trigonal FrCu3S2 (space group P-3m1), neutral antisite S on the Cu sublattice, 36-atom supercell, referenced to the pure elements by PBEsol -> formation energy E_f 1.13 eV
orthorhombic chromium antimony trisulfide (space group Pnma), (001) facet, film thickness 12.5 Å by HSE06 -> mean NN distance 2.424 Å, distance between the top and bottom atomic planes of the slab 12.01 Å, shortest interatomic distance d_min 2.348 Å